Computed values

Formula; Symmetry; Theory; Result
sodium thallium scandium fluoride NaTl₂Sc₃F₁₂; R-3m, no. 166; DFT (r2SCAN); "shortest Sc–F bond length 1.98 angstrom; shortest Na–F bond length 2.48 angstrom; shortest Tl–F bond length 2.66 angstrom"
Zr-Ni-Cu-Ga compound Zr₂Ni₃CuGa₂; P3m1, no. 156; DFT (r2SCAN); "shortest Ni–Ga bond length 2.42 angstrom; shortest Cu–Ga bond length 2.50 angstrom; shortest Zr–Ni bond length 2.62 angstrom"
copper rhodium oxide CuRh₂O₄; Fd-3m, no. 227; r2SCAN+U; "shortest Cu–O bond length 2.03 angstrom; shortest Rh–O bond length 2.03 angstrom"
Y-Mg-Au compound YMg₉Au₃; C2/m, no. 12; DFT (r2SCAN); "shortest Mg–Au bond length 2.79 angstrom; shortest Y–Mg bond length 3.36 angstrom"
La-Au-Bi compound LaAuBi; P6₃/mmc, no. 194; r2SCAN+rVV10; "shortest Au–Au bond length 2.88 angstrom; shortest Au–Bi bond length 2.92 angstrom; shortest La–Au bond length 3.10 angstrom; shortest La–Bi bond length 3.33 angstrom"
Sr3CuZn3; C2/m; DFT (r2SCAN); "shortest Cu–Zn bond length 2.53 angstrom; shortest Zn–Zn bond length 2.67 angstrom; shortest Sr–Zn bond length 3.19 angstrom"
Ga₂LiO₆Sb; C2/c, no. 15; DFT (r2SCAN); "shortest Ga–O bond length 1.80 angstrom; shortest Sb–O bond length 1.94 angstrom; shortest Li–O bond length 2.08 angstrom"
LiO₂₄P₆SbSn₃; R3, no. 146; DFT (r2SCAN); "shortest P–O bond length 1.52 angstrom; shortest Sb–O bond length 1.95 angstrom; shortest Sn–O bond length 2.01 angstrom; shortest Li–O bond length 2.15 angstrom"
BN₂Na₂Rb; I4/mmm, no. 139; DFT (r2SCAN); "shortest B–N bond length 1.35 angstrom; shortest Na–N bond length 2.46 angstrom; shortest Rb–B bond length 3.07 angstrom"
Ta3CoB7; Cmcm; DFT (r2SCAN); "shortest B–B bond length 1.69 angstrom; shortest Co–B bond length 2.14 angstrom; shortest Ta–B bond length 2.37 angstrom"
monoclinic double perovskite NbO₆ScSr₂; -; DFT (r2SCAN); "shortest Nb–O bond length 1.99 angstrom; shortest Sc–O bond length 2.10 angstrom; shortest Sr–O bond length 2.54 angstrom"
barium magnesium copper antimonide Ba₂MgCu₃Sb₄; P-4m2, no. 115; r2SCAN+rVV10; "shortest Cu–Sb bond length 2.65 angstrom; shortest Mg–Sb bond length 2.82 angstrom; shortest Ba–Sb bond length 3.57 angstrom"
lanthanum palladium silicide LaPdSi; P6₃/mmc, no. 194; DFT (r2SCAN); "shortest Pd–Si bond length 2.45 angstrom; shortest La–Pd bond length 3.27 angstrom"
Sc-Ru compound Sc₅Ru₂; C2/c, no. 15; DFT (r2SCAN); shortest Sc–Ru bond length 2.56 angstrom
SrPu(BO3)2; R-3; DFT (r2SCAN); "shortest B–O bond length 1.38 angstrom; shortest Pu–O bond length 2.25 angstrom; shortest Sr–O bond length 2.54 angstrom"
lanthanum chromium americium oxide LaCr₂AmO₆; Pmc2₁, no. 26; r2SCAN+U; "shortest Cr–O bond length 1.96 angstrom; shortest Am–O bond length 2.36 angstrom; shortest La–O bond length 2.41 angstrom"
CmPt₂; Fd-3m, no. 227; DFT (r2SCAN); "shortest Pt–Pt bond length 2.72 angstrom; closest curium–platinum separation 3.19 angstrom"
Mg-Nb-Ni compound Mg₂NbNi₉; P4/mmm, no. 123; DFT (r2SCAN); "shortest Mg–Ni bond length 2.54 angstrom; shortest Nb–Ni bond length 2.54 angstrom; shortest Ni–Ni bond length 2.54 angstrom"
Ag5VS4Cl2; Amm2; DFT (r2SCAN); "shortest V–S bond length 2.17 angstrom; shortest Ag–S bond length 2.51 angstrom; shortest Ag–Cl bond length 2.61 angstrom"
LaRhAs2; Cmcm; DFT (r2SCAN); "shortest Rh–As bond length 2.44 angstrom; shortest La–As bond length 3.17 angstrom"
Zr-Rh-Al compound ZrRhAl; Pnma, no. 62; DFT (r2SCAN); "shortest Rh–Al bond length 2.54 angstrom; shortest Zr–Rh bond length 2.59 angstrom"
Br₂F₄GeRb₂; I4/mmm, no. 139; r2SCAN+rVV10; "shortest Ge–F bond length 1.80 angstrom; shortest Ge–Br bond length 2.48 angstrom; shortest Rb–F bond length 2.79 angstrom"
ZrNb2Ge; Cmcm; DFT (r2SCAN); "shortest Nb–Nb bond length 2.73 angstrom; shortest Nb–Ge bond length 2.76 angstrom; shortest Zr–Ge bond length 2.81 angstrom"
Ag6SbBr12; R-3; r2SCAN+rVV10; "shortest Ag–Br bond length 2.62 angstrom; shortest Sb–Br bond length 2.74 angstrom"
Co-Ag-Zn compound CoAgZn₆; Pmm2, no. 25; DFT (r2SCAN); "shortest Zn–Zn bond length 2.52 angstrom; shortest Co–Zn bond length 2.57 angstrom; shortest Ag–Zn bond length 2.69 angstrom"
K2Ce2VS6; C2/m; r2SCAN+rVV10; "shortest V–S bond length 2.53 angstrom; shortest Ce–S bond length 2.73 angstrom; shortest K–S bond length 3.15 angstrom"
rubidium samarium thulium sulfide Rb₃SmTm₂S₆; C2/m, no. 12; r2SCAN+rVV10; "shortest Tm–S bond length 2.73 angstrom; shortest Sm–S bond length 2.80 angstrom; shortest Rb–S bond length 3.25 angstrom"
ordered CaCu₂As₀.₅P₁.₅; P-4m2, no. 115; DFT (r2SCAN); "shortest Cu–P bond length 2.28 angstrom; shortest Cu–As bond length 2.43 angstrom; shortest Ca–P bond length 3.04 angstrom"
Mn-Pt compound MnPt₅; P-62m, no. 189; DFT (r2SCAN); "shortest Pt–Pt bond length 2.76 angstrom; shortest Mn–Pt bond length 2.77 angstrom"
Cs₂O₁₂SnTe₃; R-3m, no. 166; DFT (r2SCAN); "shortest Te–O bond length 1.88 angstrom; shortest Sn–O bond length 2.05 angstrom; shortest Cs–O bond length 3.10 angstrom"
yttrium molybdenum boride YMoB₄; Pbam, no. 55; DFT (r2SCAN); "shortest B–B bond length 1.76 angstrom; shortest Mo–B bond length 2.36 angstrom; shortest Y–B bond length 2.67 angstrom"
Rh-Au-Zn compound RhAuZn₄; Immm, no. 71; DFT (r2SCAN); "shortest Zn–Zn bond length 2.44 angstrom; shortest Rh–Au bond length 2.74 angstrom"